First-principles data

At the r2SCAN meta-GGA level, KRb₂P (space group Fm-3m) (remark: without LO-TO splitting) shows a highest Γ-point phonon frequency of 129 cm-1.
At the r2SCAN meta-GGA level, LuCoH6 (space group R-3m) (+1.5% biaxial strain in the (0001) plane) (remark: without LO-TO splitting) shows a highest Γ-point phonon frequency of 2067 cm-1.
According to r2SCAN meta-GGA, CaMgSeS (space group Amm2) (uniaxially strained by -1.2% along [010]) (remark: without LO-TO splitting) has a highest Γ-point phonon frequency of 357 cm-1.
According to HSE12s, VNi (space group P2₁/m) (ε = +1.6% along [010], all other strain components zero) (remark: without LO-TO splitting) has a highest Γ-point phonon frequency of 288 cm-1.
According to r2SCAN meta-GGA, Fe₃Co₄Ge (space group P4/mmm) (remark: without LO-TO splitting) has a highest Γ-point phonon frequency of 303 cm-1.
At the GGA-PBEsol level, In3AlSbAs3 (space group R3m) (remark: without LO-TO splitting) shows a highest Γ-point phonon frequency of 348 cm-1.
According to GGA-PBEsol, CsO₄Br (space group F-43m) (same cell size and shape as CsO₄Cl) (remark: doubtful: two programs disagree under PBEsol; without LO-TO splitting) has a highest Γ-point phonon frequency of 856 cm-1.
According to r2SCAN meta-GGA, CaZrSn2O7 (space group C2) (remark: without LO-TO splitting) has a highest Γ-point phonon frequency of 842 cm-1.
At the r2SCAN meta-GGA level, In3AlO6 (space group P-6m2) (+1.6% uniaxial strain along [11-20]) (remark: without LO-TO splitting) shows a highest Γ-point phonon frequency of 768 cm-1.
According to r2SCAN meta-GGA, Zr₄CoPd (space group P4/mmm) (remark: doubtful; without LO-TO splitting) has a highest Γ-point phonon frequency of 225 cm-1.
According to r2SCAN meta-GGA, hexagonal MnCoGe (ε = +3% along [11-20], all other strain components zero) (remark: without LO-TO splitting) has a highest Γ-point phonon frequency of 295 cm-1.
According to r2SCAN+D4, ordered Ga₀.₇₅Al₀.₂₅P₀.₂₅As₀.₇₅ (space group Pmm2) (ε_biax = +0.5% in the (001) plane) (remark: without LO-TO splitting) has a highest Γ-point phonon frequency of 422 cm-1.
At the GGA-PBEsol level, Ti2NbGe3 (space group P-6m2) (remark: without LO-TO splitting) shows a highest Γ-point phonon frequency of 323 cm-1.
According to rVV10, C₂H₆Zn (space group P2₁/c) (at a pressure of 2 GPa) (remark: without LO-TO splitting) has a highest Γ-point phonon frequency of 3054 cm-1.
At the PET-OMAD-S (machine-learned potential) level, Cs₂CaCdSb₂ (space group P-4m2) (remark: without LO-TO splitting) shows a highest Γ-point phonon frequency of 199 cm-1.
At the r2SCAN meta-GGA level, CdBe₄S₂Se₃ (space group R3m) (remark: without LO-TO splitting) shows a highest Γ-point phonon frequency of 632 cm-1.
According to PET-OMat-S (machine-learned potential), TaIrCu₄ (space group F-43m) (remark: without LO-TO splitting) has a highest Γ-point phonon frequency of 386 cm-1.
At the r2SCAN+D3(BJ) level, Al2Te5 (space group Cc) (on the lattice of In2Te5) (remark: without LO-TO splitting) shows a highest Γ-point phonon frequency of 377 cm-1.
At the GGA-PBEsol level, TaFePtPd (space group I-4m2) (+2% (001) biaxial strain, out-of-plane dimension fixed) (remark: without LO-TO splitting) shows a highest Γ-point phonon frequency of 171 cm-1.
According to PET-OMat-S (machine-learned potential), Cs2TeO4 (space group I4/mmm) (remark: without LO-TO splitting) has a highest Γ-point phonon frequency of 690 cm-1.
According to GGA-PBEsol, In2GaAlSb4 (space group Pm) (remark: without LO-TO splitting) has a highest Γ-point phonon frequency of 303 cm-1.
At the r2SCAN meta-GGA level, ordered Al₀.₆Ga₀.₄Sb₀.₄As₀.₆ (space group Cm) (ε_biax = -0.5% in the (001) plane) (remark: without LO-TO splitting) shows a highest Γ-point phonon frequency of 358 cm-1.
At the HSE06+D3(BJ) level, AgHSe (space group Aem2) (ε_biax = +2% in the (100) plane) (remark: doubtful: it relaxed to a cell whose proportions differ from the given one's by over 8%; without LO-TO splitting) shows a highest Γ-point phonon frequency of 2353 cm-1.
At the HSE06 hybrid DFT level, Ba2HfS2Se2 (space group I4/mmm) (+2.4% biaxial strain in the (001) plane) (remark: without LO-TO splitting) shows a highest Γ-point phonon frequency of 295 cm-1.
At the DFT-LDA level, Cs₂SiCl₄Br₂ (space group I4/mmm) (remark: without LO-TO splitting) shows a highest Γ-point phonon frequency of 427 cm-1.
According to Stillinger-Weber (force field), Cd5ZnSSe5 (space group R3) (remark: without LO-TO splitting) has a highest Γ-point phonon frequency of 354 cm-1.
At the GGA-PBEsol level, marcasite-type RuN₂ (remark: without LO-TO splitting) shows a highest Γ-point phonon frequency of 1011 cm-1.
At the r2SCAN+D3(BJ) level, HfP2O6F2 (space group P-3m1) (remark: without LO-TO splitting) shows a highest Γ-point phonon frequency of 1168 cm-1.
According to MACE-MPA-0 (machine-learned potential), Hf₃WAl₂ (space group P-3m1) (remark: without LO-TO splitting) has a highest Γ-point phonon frequency of 287 cm-1.
At the DFT-LDA level, CoI₃ (space group R-3) (remark: without LO-TO splitting) shows a highest Γ-point phonon frequency of 258 cm-1.
According to Stillinger-Weber (force field), ordered Zn₀.₅Cd₀.₂₅Hg₀.₂₅S₀.₇₅Se₀.₂₅ (space group Pm) (remark: without LO-TO splitting) has a highest Γ-point phonon frequency of 436 cm-1.
At the r2SCAN meta-GGA level, GaB₄P₅ (space group R3m) (remark: without LO-TO splitting) shows a highest Γ-point phonon frequency of 791 cm-1.